We ran HSE06-D3(BJ)//r2SCAN+rVV10 on the etch step *Ta + *OH + HBr(g) → *Ta-Br + H2O(g) (HBr turning OH into H2O) on Ta₂O₅ (amorphous, OH surface density 4.7/nm²) (site Ta initially bonded to O at 1.86, 1.90, 1.93, 1.97, 2.16 and 2.17 Å, 1.27 nm² cell) (remark: not checked against measurements; a better way to the gas may need less; one patch of a glass that a learned potential made; the surface is metastable, as it has a lower form) and found that its desorption energy of the gaseous product is 0.15 eV.

When the etch step *Ga + *AsH2 + HF(g) → *Ga-F + AsH3(g) (HF turning AsH2 into AsH3, with its F going to Ga; once the site has reacted with 2 HF) on bare (110) surface of In₀.₅Ga₀.₅As (simulation box with 1.46 nm² in-plane area) is calculated with rev-vdW-DF2//r2SCAN+rVV10 (remark: not checked against measurements; a better way to the gas may need less; the alloy is an ordered stand-in), the desorption energy of the gaseous product is 0.66 eV.